Calculated properties

Fe₂Al (I4/mcm, tetragonal); HSE06; calculated band-gap energy: 0.00 eV
PbMgSSe (C2/m, monoclinic); vdW-DF2; calculated minimum direct energy gap: 1.174 eV
Mg₃SSe₂ (P3m1, trigonal); r²SCAN; mh* (harmonic average over directions): 0.856 m_e
TaVSi2Sb2 (P4mm); r²SCAN; mass per unit volume: 8.525 g/cm3; mean nearest-neighbor separation: 2.651 Å; length of lattice vector a: 3.599 Å; length of lattice vector c: 7.994 Å; mean bond length between the Sb site and its 9 nearest neighbours: 2.995 Å
ScAgTe₂ (P3̄m1, trigonal); RPA@r2SCAN; E_form: -0.91 eV per atom
PdCu₂Al (F4̄3m, cubic); PBEsol (remark: without LO-TO splitting); highest phonon wavenumber at q = 0 (without LO–TO splitting): 284 cm^-1
infinite-layer SrCuO₂ (P4/mmm, tetragonal), +0.8% (001) biaxial strain; PBEsol+DMFT; largest long-lived d-shell local moment in the paramagnetic state: 0.163 Bohr magnetons; instantaneous d-shell moment (maximum over sites): 0.745 Bohr magnetons; quasi-particle mass in units of the bare band mass: 1.583
PdPt₅Fe₂ (I4/mmm, tetragonal); EAM (force field) (remark: not the ground state); cell volume per atom: 13.9 Å³ per atom
AgNCO (Cmcm, orthorhombic); r2SCAN+D3(BJ); cell volume per atom: 14.7 Å³ per atom
CdSiP2 (I-42d); PET-OMat-S (machine-learned potential); E_form: -0.22 eV per atom; vs experimental value: formation enthalpy -108.8 kJ/mol
SrPbCl4 (P4/mmm); r²SCAN; frequency of the lowest Γ-point optical mode (negative values denote imaginary frequencies): 41.03 cm^-1; one-third of the trace of the high-frequency dielectric tensor: 3.484; static refractive index n(0) averaged over directions: 1.867
Ba₂ScO₃F (P4/nmm, tetragonal), in the Ba₂YO₃F lattice; r2SCAN+D3(BJ)-ATM; calculated minimum direct energy gap: 4.369 eV
Na₂PdC₂ (P3̄m1, trigonal), uniaxial strain ε = -1.2% along [0001]; PBEsol; cell volume per atom: 17.8 Å³ per atom
Ga₂Te₅ (I4/m, tetragonal), uniaxial strain ε = -2.4% along [001]; PBEsol; E_strain: 3.449 meV atom⁻¹; uniaxial stress σ (positive in tension): -1.531 GPa
TlSe-type In₀.₅Ga₀.₅Se; vdW-DF-cx; E_form: -0.48 eV per atom
Ba₄Pt (P2/m, monoclinic); r²SCAN; compression modulus: 11 GPa
Al₄BP₅ (R3m, rhombohedral); HSE06; cell volume per atom: 18.8 Å³ per atom
In₂SnPb (I4̄m2, tetragonal), ε = +2% along [010], all other strain components zero; LDA; N(E) within ~0.2 eV of EF: 0.515 states/eV per atom; E_strain: 1.974 meV atom⁻¹; uniaxial stress σ (positive in tension): 1.116 GPa
B1 CaO, [110], [001] shear strain component = +5.4%; r²SCAN; ε(0): 14.2; vs experimental value: unstrained CaO (NaCl type, Fm-3m): static permittivity 12
InSnSb (P3m1, trigonal), uniaxial strain ε = -0.75% along [0001]; rev-vdW-DF2 (remark: doubtful); mean carrier speed at the Fermi energy: 8.041 10⁵ m/s
RbNaZnS2 (C2/c); HSE06 (remark: without LO-TO splitting); highest phonon wavenumber at q = 0 (without LO–TO splitting): 320 cm^-1
MoCo₅RhGa (Pmmm, orthorhombic); r²SCAN (remark: doubtful); cell volume per atom: 11.9 Å³ per atom
AlB2-type BaGa₂ (P6/mmm, hexagonal); SevenNet-0 (machine-learned potential); cell volume per atom: 29.7 Å³ per atom
Cd₄SSe₂Te (Pmm2, orthorhombic); Stillinger-Weber (force field); compression modulus: 51 GPa